At the r²SCAN's bands fitted to HSE06's (with spin-orbit coupling) level, Cu2AgSnP7 (P21/m) (temperature: 600, bands: hse06, carriers: electrons, doping: 19) shows a HSE06+SOC band gap of the bands used of 1.19 eV. According to r²SCAN's bands fitted to HSE06's (with spin-orbit coupling), ZrRuOsSi (P4/nmm) (temperature: 300, bands: hse06, carriers: holes, doping: 19) has a HSE06+SOC band gap of the bands used of 0.76 eV. According to r²SCAN's bands fitted to HSE06's (with spin-orbit coupling), RaBaCe2As4 (Imma) (temperature: 600, bands: hse06, carriers: holes, doping: 19) has a HSE06+SOC band gap of the bands used of 0.91 eV. According to r²SCAN's bands fitted to HSE06's (with spin-orbit coupling), LaNiBi (F-43m) (temperature: 900, bands: hse06, carriers: electrons, doping: 19) has a HSE06+SOC band gap of the bands used of 0.38 eV. According to r²SCAN's bands fitted to HSE06's (with spin-orbit coupling), LuCuZnAs2 (P3m1) (temperature: 900, bands: hse06, carriers: electrons, doping: 19) has a HSE06+SOC band gap of the bands used of 0.46 eV. At the r²SCAN's bands fitted to HSE06's (with spin-orbit coupling) level, NaMgAs (P4/nmm) (temperature: 900, bands: hse06, carriers: holes, doping: 19) shows a HSE06+SOC band gap of the bands used of 1.73 eV. According to r²SCAN's bands fitted to HSE06's (with spin-orbit coupling), CaPb4Se5 (I4/m) (temperature: 600, bands: hse06, carriers: holes, doping: 19) has a HSE06+SOC band gap of the bands used of 0.91 eV. At the r²SCAN's bands fitted to HSE06's (with spin-orbit coupling) level, PbZrS3 (Pnma) (temperature: 600, bands: hse06, carriers: electrons, doping: 19) shows a HSE06+SOC band gap of the bands used of 1.41 eV. At the r²SCAN's bands fitted to HSE06's (with spin-orbit coupling) level, GaAlSb2 (R3m) shows a HSE06+SOC band gap of the bands used of 0.98 eV. According to r²SCAN's bands fitted to HSE06's (with spin-orbit coupling), Cd3Se2S (Cc) has a HSE06+SOC band gap of the bands used of 1.60 eV. At the r²SCAN's bands fitted to HSE06's (with spin-orbit coupling) level, orthorhombic stannous tungstate (temperature: 900, bands: hse06, carriers: electrons, doping: 19) shows a HSE06+SOC band gap of the bands used of 2.05 eV. At the r²SCAN's bands fitted to HSE06's (with spin-orbit coupling) level, Hg2GeTe4 (I-4) (temperature: 600, bands: hse06, carriers: holes, doping: 19) shows a HSE06+SOC band gap of the bands used of 0.54 eV. According to r²SCAN's bands fitted to HSE06's (with spin-orbit coupling), Pd3SnO8 (P21/c) (temperature: 900, bands: hse06, carriers: electrons, doping: 19) has a HSE06+SOC band gap of the bands used of 1.36 eV. According to r²SCAN's bands fitted to HSE06's (with spin-orbit coupling), Y4NiRh3BiTe3 (R3m) (temperature: 600, bands: hse06, carriers: holes, doping: 19) has a HSE06+SOC band gap of the bands used of 0.67 eV. According to r²SCAN's bands fitted to HSE06's (with spin-orbit coupling), ZnNiO3 (R-3) (temperature: 600, bands: hse06, carriers: electrons, doping: 21) has a HSE06+SOC band gap of the bands used of 2.58 eV. At the r²SCAN's bands fitted to HSE06's (with spin-orbit coupling) level, AgAuSiSe3 (Cc) shows a HSE06+SOC band gap of the bands used of 1.85 eV. At the r²SCAN's bands fitted to HSE06's (with spin-orbit coupling) level, Cu2CdSiTeS3 (Cm) shows a HSE06+SOC band gap of the bands used of 1.72 eV. According to r²SCAN's bands fitted to HSE06's (with spin-orbit coupling), Cs3Sb2Br9 (P-3m1) (temperature: 300, bands: hse06, carriers: holes, doping: 19) has a HSE06+SOC band gap of the bands used of 2.24 eV. At the r²SCAN's bands fitted to HSE06's (with spin-orbit coupling) level, GaP (P42/mnm) (temperature: 300, bands: hse06, carriers: holes, doping: 19) shows a HSE06+SOC band gap of the bands used of 1.83 eV. At the r²SCAN's bands fitted to HSE06's (with spin-orbit coupling) level, CdTe2 (Pnnm) (temperature: 600, bands: hse06, carriers: holes, doping: 19) shows a HSE06+SOC band gap of the bands used of 0.47 eV. According to r²SCAN's bands fitted to HSE06's (with spin-orbit coupling), AgCuSiTe3 (Cc) (temperature: 600, bands: hse06, carriers: holes, doping: 19) has a HSE06+SOC band gap of the bands used of 0.70 eV. According to r²SCAN's bands fitted to HSE06's (with spin-orbit coupling), HgCd2Te3 (Cmc21) (temperature: 600, bands: hse06, carriers: holes, doping: 19) has a HSE06+SOC band gap of the bands used of 0.76 eV. At the r²SCAN's bands fitted to HSE06's (with spin-orbit coupling) level, BiSbTe2Se2 (Cm) (temperature: 600, bands: hse06, carriers: electrons, doping: 19) shows a HSE06+SOC band gap of the bands used of 0.61 eV. According to r²SCAN's bands fitted to HSE06's (with spin-orbit coupling), Ag2PdO3 (Cm) (temperature: 900, bands: hse06, carriers: electrons, doping: 19) has a HSE06+SOC band gap of the bands used of 1.39 eV.